{"formula": "bare Cu(111)", "case": "reaction Hf(NMe2)4 → Hf(NMe2)3* + NMe2* (Hf(NMe2)4 = tetrakis(dimethylamido)hafnium) at a full inhibitor layer of methanethiol (bound by MeSH → CH3S* + ½ H2; 6.1 per nm²), less one molecule per cell,, 1.48 nm² cell, gas at 10 Pa", "xc": "transition-state theory on rev-vdW-DF2//r2SCAN+rVV10", "remark": "not checked against measurements; the inhibitors move aside, over an unknown barrier; the product can fall back, so it assumes a further step that takes 1 s; with estimated vibrations", "log10 of the net turnover frequency in s⁻¹ at 150 °C, neglecting competing reactions": -20.8, "log10 of the net turnover frequency in s⁻¹ at 250 °C, neglecting competing reactions": -20.3, "log10 of the net turnover frequency in s⁻¹ at 350 °C, neglecting competing reactions": -20.0}
{"formula": "amorphous Al2O3 with 7.2 OH per nm²", "case": "reaction [C5H7O2]* + MoO2Cl2 → Cl* + [C5H7O2]MoO2Cl* at a full inhibitor layer of acetylacetone (enol) (bound by Hacac + OH* → C5H7O2* + H2O; 3.6 per nm²), 1.11 nm² cell, gas at 10 Pa", "xc": "transition-state theory on rev-vdW-DF2//r2SCAN+rVV10", "remark": "not checked against measurements; a product has no bond to the surface, and might desorb; from a constrained structure, not a true saddle; one patch of a glass that a learned potential made; the product can fall back, so it assumes a further step that takes 1 s; the slab has a lower form; with estimated vibrations", "log10 of the net turnover frequency in s⁻¹ at 250 °C, neglecting competing reactions": -9.9, "log10 of the net turnover frequency in s⁻¹ at 400 °C, neglecting competing reactions": -7.8, "log10 of the net turnover frequency in s⁻¹ at 550 °C, neglecting competing reactions": -7.0}
{"formula": "bare TiN(100)", "case": "reaction MoO2Cl2 → MoO2Cl* + Cl* at a full inhibitor layer of butyltrihydroxysilane (bound by Si(nBu)(OH)3 → SiC4H11O3* + ½ H2; 5.6 per nm²), less one molecule per cell,, 1.78 nm² cell, gas at 10 Pa", "xc": "transition-state theory on r2SCAN+rVV10", "remark": "not checked against measurements; from a constrained structure, not a true saddle; the product can fall back, so it assumes a further step that takes 1 s; with estimated vibrations", "log10 of the net turnover frequency in s⁻¹ at 250 °C, neglecting competing reactions": -8.2, "log10 of the net turnover frequency in s⁻¹ at 400 °C, neglecting competing reactions": -9.6, "log10 of the net turnover frequency in s⁻¹ at 550 °C, neglecting competing reactions": -10.4}
{"formula": "clean (0001) facet of Ru", "case": "reaction [C4H10O3P]H* + HfCl4 → [C4H10O3P]HfCl3* + HCl at a full inhibitor layer of butylphosphonic acid (bound by BuPO3H2 → PC4H10O3* + ½ H2; 5.7 per nm²), less one molecule per cell,, supercell area 1.57 nm², p_gas = 10 Pa", "xc": "transition-state theory on optB88-vdW//r2SCAN+rVV10", "remark": "not checked against measurements; from a constrained structure, not a true saddle; the reference layer relaxed to a lower form; the top may be a constrained point on the way into the layer; with estimated vibrations", "log10 of the net turnover frequency in s⁻¹ at 150 °C, neglecting competing reactions": -17.9, "log10 of the net turnover frequency in s⁻¹ at 250 °C, neglecting competing reactions": -14.4, "log10 of the net turnover frequency in s⁻¹ at 350 °C, neglecting competing reactions": -12.0}